Calculated properties

| Formula | Space group | Method | Calculated band gap [eV] | experiment |
|---|---|---|---|---|
| potassium tantalate | P4mm | HSE06 | 3.6 | KTaO3 (perovskite, Pm-3m): band gap 3.5 eV |